Calculated properties

compound	system	method	remark	result
low quartz (SiO₂)	pair made of a C-for-O substitution and a Li interstitial defect (C_O–Liᵢ), charge 0, C1 symmetry, local vibrational mode: the highest of 2 found about its light atoms, in a phonon gap	HSE06 at r2SCAN's lattice	its lab check passed, but had no case like this; further local modes may be missing	harmonic vibrational frequency 981 cm-1
Σ41 (443)[1-10] symmetric tilt grain boundary in CsCl-type RhAl	-	DFT-PBEsol	not checked against measurements; a lower structure may exist	work of separation (W_sep) 3.34 J/m²
wurtzite-phase AlN in which arsenic occupies 8.33% of the anion positions	monodomain state, Al₄₈N₄₄As₄ cell at its equilibrium lattice parameters	hybrid DFT (HSE06)	the same calculation in r2SCAN+rVV10 missed its lab check	d33 piezoelectric coefficient 4.8 pm/V; d31 piezoelectric coefficient -1.9 pm/V; d15 piezoelectric coefficient -2.7 pm/V; clamped-film piezoelectric coefficient d33,f along c 3.85 pm/V
gas-phase reaction CoHCl → Co + HCl	-	transition-state theory on PBE0-D3(BJ)	not checked against measurements	log10 of the HPL rate constant k∞ in s⁻¹ at 200 °C -8.8; log10 of the HPL rate constant k∞ in s⁻¹ at 300 °C -4.9; log10 of the HPL rate constant k∞ in s⁻¹ at 400 °C -2.2
the reaction MoO2Br2* → MoO2Br* + Br* on Mo(111)	-	rev-vdW-DF2	this method missed its lab check; the barrier may be too low, as DFT didn't follow the whole path; it probably has a faster way to split	activation energy (E_a) relative to the adsorbed reactant state 0.07 eV; TS energy vs. gas-phase reactant -6.39 eV
C-type Y₂O₃	missing O atom (V_O), total magnetization (μB): 0 for q = +2, 1 for q = +1	hybrid DFT (HSE06)	such energies were too low in their lab check	vertical PL energy, conduction band electron captured by the defect at q = +2 1.56 eV; vertical photoionisation energy for electron release from charge state +1 3.63 eV
am-In₂O₃	O atom (bonded to 4 In at 2.13 to 2.34 Å), pristine, quenched model 1	HSE06 on r2SCAN geometries	such values missed their lab check; a learned potential made the glass	¹⁷O quadrupolar coupling constant C_Q -2.16 MHz
otherwise hydrogen-covered silicon (001)-(2×1) surface	reaction SiCl4(g) → SiCl3* + Cl* (dissociative adsorption; SiCl3 goes to the Ge atom and Cl to the Si atom) at the two atoms of one dimer (bare Si and bare Ge), A = 2.36 nm² per surface cell	HSE06-D3(BJ)//r2SCAN+rVV10	not checked against measurements	reactant adsorption energy (negative if bound) -0.57 eV; overall reaction energy, from the separated reactants to the product -2.61 eV